DFT results

R-3c Zr3O (0001)/Fm-3m HfO2 (111) by r2SCAN+rVV10 -> d_min (film–substrate) 2.08 Å, interface dipole barrier 0.90 eV
F-43m GaSb (100) on top of F-43m CuI (100), fit 2 by HSE06 hybrid DFT (remark: not checked against measurements) -> ΔEv (GaSb relative to CuI) 0.27 eV, ΔEc (GaSb relative to CuI) -1.62 eV
Ga3Mg/a-SiO2 interface by r2SCAN meta-GGA (remark: a learned potential made the glass) -> effective work function of the metal on the dielectric 3.649 eV, vacuum work function of the separated metal slab 3.618 eV, unrelaxed work of adhesion 0.903 J/m²
crystalline Nb/a-HfSiO4 interface, with 2 interfacial O atoms per nm² by r2SCAN with HSE06 band edges (remark: a learned potential made the glass; doubtful) -> p-type SBH 4.622 eV